* Ga5AlP3As3 [P1], neutral As-on-P antisite (site 1 of 3), 36-atom cell: PBE0@PBE computed widest gap near the Fermi level 2.632 eV, computed gap between filled and empty levels 2.632 eV
* CoNiCu [Imm2], (100) surface, 6.1 Å film: DFT-PBEsol density of states within about 0.2 eV of the Fermi level 1.292 states/eV per atom, spin polarisation near the Fermi level -75.34 %, largest spin moment on one atom 1.853 μB
* O5S3Sn4 [P1]: DFT-r2SCAN (remark: doubtful: it includes the strain energy of another functional's geometry) energy of formation -1.08 eV per atom
* Si2C [Pm]: GFN1-xTB (tight binding) computed band gap 0.00 eV
* K4CuAlF8 (potassium copper aluminum fluoride) [C2/m]: PBEsol+D3(BJ) computed widest gap near the Fermi level 1.169 eV, computed gap between filled and empty levels 1.169 eV
* Cd2SnSiO6 [R3]: DFT-PBE volume 11.9 Å³ per atom
* Ge2Si [F222], neutral Ge vacancy defect (next to 4 Si), biaxially strained by -1% in the (110) plane ({100} in cubic notation), cell of 30 atoms, silicon-rich conditions: LAK (remark: doubtful: it includes the strain energy of another functional's geometry) defect formation energy 4.11 eV
* PdNiSi (palladium nickel silicide) [Cm], Ge atom occupying a Si lattice site (next to 4 Ni and 5 Pd), 1 of 9 replaced: DFT-PBEsol density of states within about 0.4 eV of the Fermi level 0.275 states/eV per atom
* AlAsInSb [P3m1], Ga atom occupying an Al lattice site (site 3 of 3), 1 of 9 replaced: DFT-r2SCAN computed gap between filled and empty levels 0.000 eV
* NaAgO (sodium silver oxide) [F-43m], (110)-oriented surface, 5.9-Å-thick slab: DFT-PBEsol ionization potential 3.79 eV
* Ga5Al2As7 (gallium aluminum arsenide) [Cm], neutral Ga vacancy defect (site 4 of 5), 42 atoms per supercell, pure elements as reference: DFT (LDA) (remark: doubtful: it includes the strain energy of another functional's geometry) defect formation energy 3.50 eV
* Sc4AlGaN6 (scandium aluminum gallium nitride) [C2/m], (010)-oriented surface, 9.2-Å-thick slab: vdW-DF-cx electron affinity 2.08 eV
* CNTi2(10-10) slab [R-3m], 5.2-Å-thick slab: DFT-PBEsol work function 3.99 eV
* ScCu2InO4 (scandium copper indium oxide) [C2/m], (010)-oriented surface, 8.1-Å-thick slab: HSEsol computed band gap 1.96 eV
* MgSn5O6 (magnesium tin oxide) [Pmm2]: PBE+D3(BJ) energy of formation -1.51 eV per atom
* CuSnO2 (copper tin oxide) [P4mm]: DFT (LDA) (remark: doubtful) density of states within about 0.2 eV of the Fermi level 0.380 states/eV per atom
* V-Fe compound VFe, slab cut parallel to the (110) plane, approx. thickness 10 Å, Al instead of the outermost V: DFT-PBE computed band gap 0.00 eV
* Al-Cu compound Al2Cu [C2/m]: PET-MAD-S 1.6 (machine-learned potential) energy of formation -0.07 eV per atom [experiment: Al2Cu (I4/mcm): formation enthalpy -9.75 kcal/mol (298 K)]
* AsPSnZn(010) slab [Cc], 4.1-Å-thick slab: HSE06@PBE computed band gap 1.64 eV
* BaCuNiAs2 (barium copper nickel arsenide) [I-4m2]: SevenNet-l3i5 (machine-learned potential) lowest optical phonon at the zone centre (negative if imaginary) -39.60 cm⁻¹
* Fe-Sn compound Fe3Sn [P6_3/mmc], (0001)-oriented surface, 6.4-Å-thick slab: DFT-PBE net moment 1.70 μB per atom
* Ba2TaSnO6 [P4/mmm], neutral Ta-on-Sn antisite, 40-atom cell, from the pure elements: MACE-MPA-0 (machine-learned potential) defect formation energy -2.93 eV
* hcp Y(11-20) slab, 5.4-Å-thick slab: DFT-PBEsol surface energy 1.12 J/m²
* SSb2SeTe [R3m]: PBE+D3 volume 28.1 Å³ per atom
* Mg2HgZn2Te5 (magnesium mercury zinc telluride) [R3m], (11-20)-oriented surface, 6.8-Å-thick slab: RPBE (remark: doubtful: it includes the strain energy of another functional's geometry) surface energy 0.21 J/m²
* B2NP [P-4m2], C atom occupying a P lattice site, 1 of 8 replaced: DFT-r2SCAN lattice constant a 2.848 Å, lattice constant c 4.124 Å, mean distance from the doped site to its 4 nearest neighbours 1.634 Å, change in volume per atom -3.987 %
* Sr(001) slab [Im-3m], 21.0-Å-thick slab: DFT (LDA) work function 2.66 eV [experiment: Sr (Fm-3m): work function 2.7 eV (photoelectric)]
* skippenite (Bi2Se2Te) [R-3m], 2D slab, 3L: PBE+D3(BJ) ionization potential 5.42 eV
* CsYHgS3 (cesium yttrium mercury sulfide) [Cmcm]: DFT-r2SCAN (remark: doubtful) hole mass (harmonic mean over directions) 0.722 m_e
* Ba2TiSnO6 (barium titanium tin oxide) [P4/mmm]: DFT-PBEsol volume 13.3 Å³ per atom
* Ga-Al-Zn compound Ga2AlZn [Cm]: DFT-PBE density 5.126 g/cm³, mean distance to the nearest neighbour 2.508 Å, mean distance from Al to its 7 nearest neighbours 2.774 Å, mean distance from Zn to its 7 nearest neighbours 2.754 Å
* CMoN2Ta2 [Amm2]: DFT-PBE volume 11.5 Å³ per atom